First-principles data

Formula	Space group	System	Functional	Remark	Result
Al7BN8	#8	Mo_B, ordered alloy	DD-RSH-CAM	-	ZPL energy for hole capture by the 0 charge state 3.72 eV; reorganisation energy λ for hole capture by a centre of charge 0 0.86 eV; mean phonon energy of the q → q + 1 hole-capture transition with q = 0 85 meV; lower bound on the HR factor for hole capture at charge 0 10.1; classical activation barrier to radiationless hole capture at a centre of charge 0 2.38 eV; PL band maximum ħω_max for radiative capture of a VBM hole in charge state 0 2.86 eV
bixbyite In2O3	#206	Si_O	r²SCAN with HSE06 band edges	an unsure finite-size correction	ZPL energy for hole capture by the +4 charge state 1.71 eV; reorganisation energy λ for hole capture by a centre of charge +4 1.07 eV; PL band width W(300 K) for hole capture by the +4 state 0.59 eV
anatase TiO2	#141	Pt_i	DD-RSH-CAM	a lower state may be missing; an unsure finite-size correction; the carriers may be the host's own; a charge may not be stable; this method missed its lab check on levels	ZPL (e⁻ capture at q = +5) 4.01 eV; reorganization energy for electron capture by the q = +5 defect 1.08 eV; mean energy of the phonons coupled to electron capture by a center of charge +5 68 meV; Huang–Rhys factor (lower bound) for electron capture in the +5 charge state 15.7; classical energy barrier to non-radiative electron capture by the defect in charge state +5 2.00 eV; photoluminescence peak energy for radiative recombination of a conduction-band electron with the defect in charge state +5 2.93 eV
YAl3N4	#8	Zn_Y, ordered alloy	DD-RSH-CAM	this method missed its lab check on levels	ZPL (e⁻ capture at q = 0) 2.68 eV; reorganization energy for electron capture by the q = 0 defect 0.80 eV; mean energy of the phonons coupled to electron capture by a center of charge 0 67 meV; Huang–Rhys factor (lower bound) for electron capture in the 0 charge state 12.1; classical energy barrier to non-radiative electron capture by the defect in charge state 0 1.09 eV; photoluminescence peak energy for radiative recombination of a conduction-band electron with the defect in charge state 0 1.88 eV
bixbyite Dy2O3	-	As_O	r²SCAN with HSE06 band edges	this method missed its lab check on levels	ZPL energy for hole capture by the -1 charge state 3.40 eV; reorganisation energy λ for hole capture by a centre of charge -1 0.97 eV; mean phonon energy of the q → q + 1 hole-capture transition with q = -1 49 meV; lower bound on the HR factor for hole capture at charge -1 19.9; classical activation barrier to radiationless hole capture at a centre of charge -1 1.53 eV; PL band width W(300 K) for hole capture by the -1 state 0.60 eV
ZnInGaO4	#160	Ir_In	DD-RSH-CAM	-	ZPL (e⁻ capture at q = +2) 2.70 eV; reorganization energy for electron capture by the q = +2 defect 0.93 eV; mean energy of the phonons coupled to electron capture by a center of charge +2 74 meV; Huang–Rhys factor (lower bound) for electron capture in the +2 charge state 12.7; classical energy barrier to non-radiative electron capture by the defect in charge state +2 0.83 eV; photoluminescence peak energy for radiative recombination of a conduction-band electron with the defect in charge state +2 1.76 eV
HfO2	#29	F_i	r²SCAN with HSE06 band edges	a lower state may be missing	ZPL (e⁻ capture at q = 0) 4.65 eV; reorganization energy for electron capture by the q = 0 defect 1.58 eV; mean energy of the phonons coupled to electron capture by a center of charge 0 60 meV; classical energy barrier to non-radiative electron capture by the defect in charge state 0 1.50 eV; emission FWHM at 300 K for electron capture in charge state 0 0.80 eV
α-Si3N4	P31c	Pd on Si's site, on the 6c site with 4 N neighbours at a mean 1.74 Å	r²SCAN with HSE06 band edges	-	ZPL energy for hole capture by the -2 charge state 3.48 eV; reorganisation energy λ for hole capture by a centre of charge -2 0.96 eV; mean phonon energy of the q → q + 1 hole-capture transition with q = -2 62 meV; classical activation barrier to radiationless hole capture at a centre of charge -2 1.64 eV; PL band width W(300 K) for hole capture by the -2 state 0.63 eV
wurtzite AlN	P63mc	interstitial Fe	r²SCAN with HSE06 band edges	a lower state may be missing	ZPL energy for hole capture by the 0 charge state 3.79 eV; reorganisation energy λ for hole capture by a centre of charge 0 1.26 eV; mean phonon energy of the q → q + 1 hole-capture transition with q = 0 61 meV; lower bound on the HR factor for hole capture at charge 0 20.6; classical activation barrier to radiationless hole capture at a centre of charge 0 1.26 eV; PL band width W(300 K) for hole capture by the 0 state 0.72 eV
zinc-blende InP	#216	Na_In	DD-RSH-CAM	-	ZPL (e⁻ capture at q = -1) 0.83 eV; reorganization energy for electron capture by the q = -1 defect 0.25 eV; mean energy of the phonons coupled to electron capture by a center of charge -1 20 meV; Huang–Rhys factor (lower bound) for electron capture in the -1 charge state 12.5; classical energy barrier to non-radiative electron capture by the defect in charge state -1 0.34 eV; photoluminescence peak energy for radiative recombination of a conduction-band electron with the defect in charge state -1 0.58 eV
rhombohedral AlF3	-	W_Al	r²SCAN with HSE06 band edges	-	ZPL energy for hole capture by the 0 charge state 5.51 eV; reorganisation energy λ for hole capture by a centre of charge 0 1.44 eV; mean phonon energy of the q → q + 1 hole-capture transition with q = 0 83 meV; lower bound on the HR factor for hole capture at charge 0 17.4; classical activation barrier to radiationless hole capture at a centre of charge 0 2.86 eV; PL band width W(300 K) for hole capture by the 0 state 0.85 eV
Cu2O	Pn-3m	interstitial Ti	r²SCAN with HSE06 band edges	a lower state may be missing; a charge may not be stable; an unsure finite-size correction	ZPL (e⁻ capture at q = +3) 1.76 eV; reorganization energy for electron capture by the q = +3 defect 0.47 eV; mean energy of the phonons coupled to electron capture by a center of charge +3 12 meV; Huang–Rhys factor (lower bound) for electron capture in the +3 charge state 38.7; classical energy barrier to non-radiative electron capture by the defect in charge state +3 0.89 eV; emission FWHM at 300 K for electron capture in charge state +3 0.37 eV
rhombohedral YOF	#166	Cu_i	DFT-HSE06	a lower state may be missing; this method missed its lab check on levels	ZPL (e⁻ capture at q = +2) 4.93 eV; reorganization energy for electron capture by the q = +2 defect 1.27 eV; mean energy of the phonons coupled to electron capture by a center of charge +2 58 meV; Huang–Rhys factor (lower bound) for electron capture in the +2 charge state 21.9; classical energy barrier to non-radiative electron capture by the defect in charge state +2 2.62 eV; photoluminescence peak energy for radiative recombination of a conduction-band electron with the defect in charge state +2 3.65 eV
cubic GaAs	-	Ti_i	r²SCAN with HSE06 band edges	a lower state may be missing	ZPL (e⁻ capture at q = +2) 0.92 eV; reorganization energy for electron capture by the q = +2 defect 0.11 eV; mean energy of the phonons coupled to electron capture by a center of charge +2 26 meV; Huang–Rhys factor (lower bound) for electron capture in the +2 charge state 4.2; classical energy barrier to non-radiative electron capture by the defect in charge state +2 1.53 eV; emission FWHM at 300 K for electron capture in charge state +2 0.18 eV
4H-SiC	-	Pd_i	DD-RSH-CAM	a lower state may be missing; this method missed its lab check on levels	ZPL (e⁻ capture at q = +1) 2.28 eV; reorganization energy for electron capture by the q = +1 defect 0.45 eV; mean energy of the phonons coupled to electron capture by a center of charge +1 73 meV; Huang–Rhys factor (lower bound) for electron capture in the +1 charge state 6.1; classical energy barrier to non-radiative electron capture by the defect in charge state +1 1.89 eV; photoluminescence peak energy for radiative recombination of a conduction-band electron with the defect in charge state +1 1.84 eV
CuAu-ordered Ga0.5Al0.5As	#115	Ru_i, ordered alloy	DFT-HSE06	a lower state may be missing; this method missed its lab check on levels	ZPL (e⁻ capture at q = +1) 1.07 eV; reorganization energy for electron capture by the q = +1 defect 0.21 eV; mean energy of the phonons coupled to electron capture by a center of charge +1 24 meV; Huang–Rhys factor (lower bound) for electron capture in the +1 charge state 8.6; classical energy barrier to non-radiative electron capture by the defect in charge state +1 0.89 eV; photoluminescence peak energy for radiative recombination of a conduction-band electron with the defect in charge state +1 0.86 eV
ordered In0.125Al0.875N	#8	Na_In, ordered alloy	r²SCAN with HSE06 band edges + a polaron self-interaction correction	an unsure finite-size correction	ZPL (e⁻ capture at q = -1) 2.24 eV; reorganization energy for electron capture by the q = -1 defect 0.65 eV; mean energy of the phonons coupled to electron capture by a center of charge -1 75 meV; Huang–Rhys factor (lower bound) for electron capture in the -1 charge state 8.6; classical energy barrier to non-radiative electron capture by the defect in charge state -1 0.97 eV; emission FWHM at 300 K for electron capture in charge state -1 0.55 eV
CaF2	#225	Na_Ca	DFT-HSE06	a lower state may be missing; not checked against measurements	ZPL (e⁻ capture at q = 0) 8.20 eV; reorganization energy for electron capture by the q = 0 defect 3.42 eV; mean energy of the phonons coupled to electron capture by a center of charge 0 55 meV; Huang–Rhys factor (lower bound) for electron capture in the 0 charge state 62.0; classical energy barrier to non-radiative electron capture by the defect in charge state 0 1.68 eV; photoluminescence peak energy for radiative recombination of a conduction-band electron with the defect in charge state 0 4.79 eV
sinoite (Si2ON2)	-	P_i	DD-RSH-CAM	a lower state may be missing; this method missed its lab check on levels	ZPL (e⁻ capture at q = +1) 4.46 eV; reorganization energy for electron capture by the q = +1 defect 3.18 eV; photoluminescence peak energy for radiative recombination of a conduction-band electron with the defect in charge state +1 1.28 eV; emission FWHM at 300 K for electron capture in charge state +1 1.11 eV
B3 AlSb	-	C_i	DD-RSH-CAM	a lower state may be missing; a charge may not be stable; this method missed its lab check on levels	ZPL energy for hole capture by the -1 charge state 1.02 eV
YAG (Y3Al5O12)	-	W_Al, lattice site of multiplicity 16 and Wyckoff letter a, bonded to 6 O, bond lengths averaging 1.92 Å	DFT-HSE06	-	ZPL energy for hole capture by the +1 charge state 3.40 eV; reorganisation energy λ for hole capture by a centre of charge +1 1.05 eV; mean phonon energy of the q → q + 1 hole-capture transition with q = +1 85 meV; lower bound on the HR factor for hole capture at charge +1 12.3; classical activation barrier to radiationless hole capture at a centre of charge +1 1.31 eV; PL band maximum ħω_max for radiative capture of a VBM hole in charge state +1 2.35 eV
2H-MoSe2	-	N_i	DFT-HSE06	a lower state may be missing; this method missed its lab check on levels	ZPL (e⁻ capture at q = 0) 0.72 eV; reorganization energy for electron capture by the q = 0 defect 0.15 eV; mean energy of the phonons coupled to electron capture by a center of charge 0 23 meV; Huang–Rhys factor (lower bound) for electron capture in the 0 charge state 6.6; classical energy barrier to non-radiative electron capture by the defect in charge state 0 0.54 eV; photoluminescence peak energy for radiative recombination of a conduction-band electron with the defect in charge state 0 0.57 eV
wurtzite GaN	P63mc	interstitial Mo	r²SCAN with HSE06 band edges	a lower state may be missing; an unsure finite-size correction	ZPL (e⁻ capture at q = +3) 1.66 eV; reorganization energy for electron capture by the q = +3 defect 0.58 eV; mean energy of the phonons coupled to electron capture by a center of charge +3 62 meV; Huang–Rhys factor (lower bound) for electron capture in the +3 charge state 9.4; classical energy barrier to non-radiative electron capture by the defect in charge state +3 0.50 eV; emission FWHM at 300 K for electron capture in charge state +3 0.49 eV
2H-WSe2	P63/mmc	Cu on W's site	r²SCAN+rVV10 with HSE06 band edges	this method missed its lab check on levels	ZPL (e⁻ capture at q = 0) 0.88 eV; reorganization energy for electron capture by the q = 0 defect 0.07 eV; emission FWHM at 300 K for electron capture in charge state 0 0.14 eV
zinc-blende GaP	#216	Ni_Ga	DFT-HSE06	this method missed its lab check on levels	ZPL energy for hole capture by the -2 charge state 1.68 eV; reorganisation energy λ for hole capture by a centre of charge -2 0.16 eV; mean phonon energy of the q → q + 1 hole-capture transition with q = -2 29 meV; lower bound on the HR factor for hole capture at charge -2 5.5; classical activation barrier to radiationless hole capture at a centre of charge -2 3.63 eV; PL band maximum ħω_max for radiative capture of a VBM hole in charge state -2 1.52 eV
LiNbO3-type LiTaO3	-	W_Li	DD-RSH-CAM	an unsure finite-size correction	ZPL energy for hole capture by the +4 charge state 3.78 eV; reorganisation energy λ for hole capture by a centre of charge +4 1.31 eV; mean phonon energy of the q → q + 1 hole-capture transition with q = +4 78 meV; lower bound on the HR factor for hole capture at charge +4 16.8; classical activation barrier to radiationless hole capture at a centre of charge +4 1.16 eV; PL band maximum ħω_max for radiative capture of a VBM hole in charge state +4 2.47 eV
ordered Hf0.5Zr0.5O2	#65	F_O, site 4g, first coordination shell of 1 Hf and 2 Zr, d_avg = 2.10 Å	DFT-HSE06	a lower state may be missing; a charge may not be stable; this method missed its lab check on levels	ZPL energy for hole capture by the 0 charge state 5.11 eV; reorganisation energy λ for hole capture by a centre of charge 0 0.97 eV; mean phonon energy of the q → q + 1 hole-capture transition with q = 0 79 meV; lower bound on the HR factor for hole capture at charge 0 12.3; classical activation barrier to radiationless hole capture at a centre of charge 0 4.44 eV; PL band maximum ħω_max for radiative capture of a VBM hole in charge state 0 4.14 eV
alpha-NbO2	-	Br_O, site 16f (3 × Nb, mean bond length 2.04 Å)	DFT-HSE06	a lower state may be missing; this method missed its lab check on levels	ZPL energy for hole capture by the 0 charge state 1.05 eV; reorganisation energy λ for hole capture by a centre of charge 0 0.43 eV; mean phonon energy of the q → q + 1 hole-capture transition with q = 0 72 meV; lower bound on the HR factor for hole capture at charge 0 5.9; classical activation barrier to radiationless hole capture at a centre of charge 0 0.23 eV; PL band maximum ħω_max for radiative capture of a VBM hole in charge state 0 0.62 eV
Pb2ZrTiO6	#160	Mo_Ti	DFT-HSE06	-	ZPL energy for hole capture by the +1 charge state 2.13 eV; reorganisation energy λ for hole capture by a centre of charge +1 0.95 eV; mean phonon energy of the q → q + 1 hole-capture transition with q = +1 78 meV; classical activation barrier to radiationless hole capture at a centre of charge +1 0.36 eV; PL band maximum ħω_max for radiative capture of a VBM hole in charge state +1 1.18 eV; PL band width W(300 K) for hole capture by the +1 state 0.67 eV
beta-MoSi2	-	Se_Si	r²SCAN with HSE06 band edges	an unsure finite-size correction; a charge may not be stable; this method missed its lab check on levels	ZPL (e⁻ capture at q = +2) 0.28 eV; reorganization energy for electron capture by the q = +2 defect 0.07 eV; emission FWHM at 300 K for electron capture in charge state +2 0.14 eV
cristobalite-like GeSe2	I-42d	Cr on Ge's site	DD-RSH-CAM	this method missed its lab check on levels	ZPL energy for hole capture by the -2 charge state 1.70 eV; reorganisation energy λ for hole capture by a centre of charge -2 0.46 eV; mean phonon energy of the q → q + 1 hole-capture transition with q = -2 21 meV; lower bound on the HR factor for hole capture at charge -2 21.9; classical activation barrier to radiationless hole capture at a centre of charge -2 0.85 eV; PL band maximum ħω_max for radiative capture of a VBM hole in charge state -2 1.25 eV
ceria (CeO2)	#225	Ta_i	r²SCAN with HSE06 band edges	a lower state may be missing; an unsure finite-size correction	ZPL energy for hole capture by the +3 charge state 2.02 eV; reorganisation energy λ for hole capture by a centre of charge +3 0.49 eV; mean phonon energy of the q → q + 1 hole-capture transition with q = +3 53 meV; lower bound on the HR factor for hole capture at charge +3 9.3; classical activation barrier to radiationless hole capture at a centre of charge +3 1.19 eV; PL band width W(300 K) for hole capture by the +3 state 0.43 eV